bare monoclinic HfO2(001), surface Hf atom (bonded to 5 O, and to C of the adsorbate; 0.8 Å below the adsorbate-free surface's top heavy atom) beside intact adsorbed AlMe3, coverage 0.95 per nm² by r2SCAN on r2SCAN+rVV10 geometries (remark: the surface is metastable, as it has a lower form; at best metastable, as a reacted form is lower) → ground-state Bader charge of Hf 2.58 e, final-state Bader charge of Hf, including the core-hole charge 2.66 e
Ni3Si [Pm-3m], Hf on Ni's site by DFT (r2SCAN) → Hf Bader charge 1.53 e, atomic magnetic moment of hafnium 0 μ_B, relaxation volume 12.7 Å³, d_min(Hf-Ni) 2.52 Å, d_min(Hf-Si) 2.68 Å
bare α-quartz SiO2(0001), closed by siloxane bridges, Hf atom (in C9H24HfN3; bonded to 3 N, and to O of the surface) of the adsorbed product of the step Hf(NEtMe)4 → Hf(NEtMe)3* + NEtMe*, coverage 0.70 per nm² by r2SCAN on r2SCAN+rVV10 geometries (remark: the product may have lower forms) → ground-state Bader charge of Hf 2.38 e, final-state Bader charge of Hf, including the core-hole charge 2.42 e, gain in QTAIM electron population of the adsorbate due to the core hole (exaggerates the charge transfer) 0.21
hafnium interstitial in amorphous Si3N4, charge +1, mean over cells' lowest sites by DFT (r2SCAN) (remark: a learned potential made the glass; the guest binds to a flaw of the glass in some cells; charge or spin leaves the guest in some cells) → q_Bader(Hf) 2.35 e, total magnetization 1 μ_B
bare Ge(100) p(2×2) surface with tilted dimers, Hf atom (bonded to 4 N, and to 2 Ge of the surface) of intact adsorbed Hf(NMe2)4, coverage 0.78 per nm² by r2SCAN on r2SCAN+rVV10 geometries (remark: less sure, as electrons probably drifted into a level that the hole pulls down) → final-state Bader charge of Hf, including the core-hole charge 2.13 e, gain in QTAIM electron population of the adsorbate due to the core hole (exaggerates the charge transfer) 0.56
W2N [I41/amd], Hf on W's site by DFT (r2SCAN) → Hf Bader charge 1.63 e, atomic magnetic moment of hafnium 0 μ_B, relaxation volume 4.0 Å³, d_min(Hf-N) 2.18 Å
monoclinic Ga2O3, complex formed by an In substitutional on Ga and a Hf substitutional on Ga (In_Ga–Hf_Ga), charge +1, on the Ga site with 6 O at 1.94 to 2.07 Å, atom: Hf with 6 O at 2.01 to 2.15 Å, part of the defect by DFT (r2SCAN) → ground-state Bader charge of Hf 2.65 e
hafnium interstitial in amorphous NbN, relaxed from the largest voids, mean over sites by DFT (r2SCAN) (remark: a learned potential made the glass) → Bader effective charge of Hf at the easiest hop's saddle, positive for electron loss 1.94 e, volume of the Bader basin of Hf at the easiest hop's saddle 12.4 Å³, magnetic moment of Hf at the saddle point of the jump with the lowest migration barrier 0 μ_B, nearest-neighbor distance of Hf at the saddle point of the lowest-barrier hop 2.09 Å
a-HfO2 between two TiN(111) contacts (5.2 extra O/nm²), Hf atom (bonded to 7 O at 2.04 to 2.24 Å; 4.8 Å into the amorphous HfO2 from the electrode's outer plane) in a stack by DFT (r2SCAN) (remark: one small model of the interface; the stack has a lower, rebuilt form) → ground-state Bader charge of Hf 2.72 e
clean (110) surface of tantalum, Hf atom (in C6H18HfN3; bonded to 3 N, and to Ta of the surface) of the adsorbed product of the step Hf(NMe2)4 → Hf(NMe2)3* + NMe2*, coverage 0.81 per nm² by r2SCAN on r2SCAN+rVV10 geometries (remark: the product may have lower forms) → ground-state Bader charge of Hf 1.78 e, final-state Bader charge of Hf, including the core-hole charge 1.29 e, gain in QTAIM electron population of the adsorbate due to the core hole (exaggerates the charge transfer) 1.31
amorphous Si3N4 with 4.3 F and 4.3 NH per nm², Hf atom (bonded to 4 N, and to N of the surface) of intact adsorbed Hf(NMe2)4, coverage 0.86 per nm² by r2SCAN on r2SCAN+rVV10 geometries (remark: one small patch, and a learned potential made the glass; the surface is metastable, as it has a lower form) → ground-state Bader charge of Hf 2.36 e, final-state Bader charge of Hf, including the core-hole charge 2.35 e, gain in QTAIM electron population of the adsorbate due to the core hole (exaggerates the charge transfer) 0.16
NiAl [Pm-3m], Hf migration by the vacancy mechanism, starting from Hf on Ni's site and a vacancy of Ni, whose lowest pair has Hf moved to Al's site by DFT (r2SCAN) → net atomic charge of Hf from Bader analysis, lowest-energy state 1.43 e, μ(Hf) in the lowest-energy state 0 μ_B, relaxation volume in the lowest-energy state 12.1 Å³, shortest Hf-Ni distance in the lowest-energy state 2.52 Å, shortest Hf-Al distance in the lowest-energy state 2.74 Å
bare InAs(110), Hf atom (in C6H18HfN3; bonded to 3 N, and to As of the surface) of the adsorbed product of the step Hf(NMe2)4 → Hf(NMe2)3* + NMe2*, coverage 0.64 per nm² by r2SCAN on r2SCAN+rVV10 geometries (remark: the product may have lower forms) → ground-state Bader charge of Hf 2.19 e, final-state Bader charge of Hf, including the core-hole charge 2.09 e, gain in QTAIM electron population of the adsorbate due to the core hole (exaggerates the charge transfer) 0.38
bare diamond(100), with symmetric dimers (2×1), Hf atom (bonded to 4 Cl, and to C of the surface) of intact adsorbed HfCl4, coverage 0.99 per nm² by r2SCAN on r2SCAN+rVV10 geometries (remark: a lower magnetic state wasn't used; less sure, as electrons probably drifted into a level that the hole pulls down) → final-state Bader charge of Hf, including the core-hole charge 2.23 e, gain in QTAIM electron population of the adsorbate due to the core hole (exaggerates the charge transfer) 0.44
clean In0.5Ga0.5As(110) slab, Hf atom (bonded to 4 Cl, and to As of the surface) of intact adsorbed HfCl4, coverage 0.69 per nm² by r2SCAN on r2SCAN+rVV10 geometries (remark: the alloy is an ordered stand-in; less sure, as electrons probably drifted into a level that the hole pulls down) → final-state Bader charge of Hf, including the core-hole charge 2.09 e, gain in QTAIM electron population of the adsorbate due to the core hole (exaggerates the charge transfer) 0.63
hydroxylated cubic bixbyite In2O3(111) (3.4 bridging OH/nm²), Hf atom (in C8H25HfN4; bonded to 4 N, and to 2 O of the surface) of reacted Hf(NMe2)4 (turned into C8H25HfN4 (with H from the slab, on In and O)), coverage 0.56 per nm² by r2SCAN on r2SCAN+rVV10 geometries (remark: other products may be lower) → ground-state Bader charge of Hf 2.51 e, final-state Bader charge of Hf, including the core-hole charge 2.53 e, gain in QTAIM electron population of the adsorbate due to the core hole (exaggerates the charge transfer) 0.32